Calculated properties

## trigonal ordered Hg₀.₂₅Mg₀.₇₅Se₀.₂₅Te₀.₇₅ (space group #156)
HSE06 results
energy of formation: -0.92 eV per atom

## hexagonal La₂AgCd₃ (space group #187)
r²SCAN results
density of states within about 0.2 eV of the Fermi level: 0.710 states/eV per atom
Drude plasma energy (mean over directions): 3.556 eV
Drude plasma energy (in the basal plane): 3.292 eV
Drude plasma energy (along c): 4.032 eV
resistivity times mean free path, ρλ (mean over directions): 17.52 10⁻¹⁶ Ω m²
resistivity times mean free path, ρλ (in the basal plane): 21.40 10⁻¹⁶ Ω m²

## half-Heusler TiIrAs, P = 8 GPa
r²SCAN results
volume: 16.5 Å³ per atom

## WSeS (space group P-6m2), 2 + 2 superlattice
rVV10 results
mean lattice thermal conductivity at 300 K: 54.63 W/(m K)
lattice thermal conductivity across the c axis at 300 K: 80.95 W/(m K)
mean lattice thermal conductivity at 300 K with a single isotope of each element: 64.79 W/(m K)

## trigonal SnW₄S₃Se₇ (space group #156)
rVV10 results
bulk modulus: 44 GPa

## InGaZnO4 (space group R3m), at 10 GPa
r2SCAN+D3(BJ)-ATM results
calculated band gap: 1.98 eV
experiment: InGaZnO4 (R-3m) at ambient pressure: band gap = 3.5 eV (single crystal)

## tetragonal beryllium telluride (BeTe) (space group #136)
GW (G₀W₀@HSE06) results
calculated band gap: 3.14 eV
experiment: BeTe (F-43m): band gap = 2.8 eV

## cubic Ba₂TiSnO₆ (space group #225), P = 3 GPa
PET-OMat-S (machine-learned potential) results
mean lattice thermal conductivity at 300 K: 6.633 W/(m K)
mean lattice thermal conductivity at 300 K with a single isotope of each element: 6.691 W/(m K)

## hexagonal LaPdP (space group #194)
vdW-DF3-opt2 results
density of states within about 0.2 eV of the Fermi level: 0.339 states/eV per atom

## tetragonal Ag₂CuSi (space group #123)
r²SCAN results
resistivity times mean free path, ρλ (in the basal plane): 8.243 10⁻¹⁶ Ω m²
resistivity times mean free path, ρλ (along c): 11.00 10⁻¹⁶ Ω m²

## rhombohedral Hf₂AlC (space group #166)
AM05 results
density of states within about 0.2 eV of the Fermi level: 0.285 states/eV per atom
mean Fermi velocity: 5.511 10⁵ m/s

## PtSSe (space group R-3m), +1.8% shear strain between [1-100] and [0001]
sX-LDA results
remark: doubtful: the gap is so narrow that the bands may be crossed or inverted
calculated band gap: 0.13 eV